Simulation summary

Task: estimate the phonons alone in PBEsol, at 300 K, with spin-orbit coupling result for YAgBi$_{2}$ (space group P4/nmm).
Answer: phonon-limited resistivity at 300 K, with spin-orbit coupling 36.01 μΩ cm and mean free path of electrons at 300 K, with spin-orbit coupling 9.4 nm